{"formula": "Cd4SnSe5", "sg": "#44", "xc": "PBEsol", "formation energy from the elements [eV per atom]": -0.5}
{"formula": "rock salt titanium carbide", "case": "+0.75% uniaxial strain along [001]", "xc": "PET-MAD-S 1.6 (machine-learned potential)", "strain-induced change in total energy [meV per atom]": 0.774, "applied uniaxial stress (σ > 0 for tension) [GPa]": 3.222}
{"formula": "PdCu5", "sg": "P-62m", "case": "on the lattice of PdZn5", "xc": "r²SCAN", "density of states N(E) averaged over approximately E_F ± 0.2 eV [states/eV per atom]": 0.356, "orientationally averaged unscreened plasma frequency [eV]": 7.045, "bare in-plane plasma frequency ω_p,ab [eV]": 7.171, "bare c-axis plasma frequency ω_p,c [eV]": 6.788, "ρ × λ (directional average) [10⁻¹⁶ Ω m²]": 8.769, "ab-plane ρ × λ [10⁻¹⁶ Ω m²]": 8.441}
{"formula": "InGa3Te2S2", "sg": "#156", "case": "+2.25% shear strain between [1-100] and [11-20]", "xc": "r2SCAN+D3(BJ)", "remark": "without LO-TO splitting", "highest Γ-point phonon frequency [cm^-1]": 304}
{"formula": "CaZr2Ru2", "sg": "#139", "xc": "rev-vdW-DF2", "density of states N(E) averaged over approximately E_F ± 0.2 eV [states/eV per atom]": 0.648}
{"formula": "HfRh2Ga", "sg": "I4/mmm", "xc": "HSE06", "density of states N(E) averaged over approximately E_F ± 0.2 eV [states/eV per atom]": 0.201, "mean Fermi speed [10⁵ m/s]": 8.877, "G_H [GPa]": 87.68, "VRH Young's modulus [GPa]": 230.5, "elastic tensor component C11 [GPa]": 282.0, "elastic tensor component C12 [GPa]": 168.1}
{"formula": "LaTaN2O", "sg": "#46", "xc": "r²SCAN", "remark": "without LO-TO splitting", "highest Γ-point phonon frequency [cm^-1]": 911}
{"formula": "InAl3AsBi3", "sg": "#38", "xc": "PET-MAD-S 1.6 (machine-learned potential)", "lowest zone-center optical phonon frequency (negative if imaginary) [cm^-1]": 35.26, "orientation-averaged phonon thermal conductivity at room temperature [W m-1 K-1]": 12.19, "average κ_L at room temperature (isotopically pure) [W m-1 K-1]": 12.19}
{"formula": "SrPdSb", "sg": "P-6m2", "case": "+3% uniaxial strain along [1-100]", "xc": "HSE06", "cell volume per atom [Å³/atom]": 28}
{"formula": "CsKPb2O3", "sg": "C2", "xc": "r²SCAN", "cell volume per atom [Å³/atom]": 25}
{"formula": "Ti2PtS4Se2", "sg": "P3m1", "xc": "r2SCAN+D3(BJ)", "density of states N(E) averaged over approximately E_F ± 0.2 eV [states/eV per atom]": 0.139}
{"formula": "Ba2ScO3F", "sg": "#129", "case": "-1.6% uniaxial strain along [001]", "xc": "PET-OMat-S (machine-learned potential)", "strain-induced change in total energy [meV per atom]": 1.196, "applied uniaxial stress (σ > 0 for tension) [GPa]": -1.414}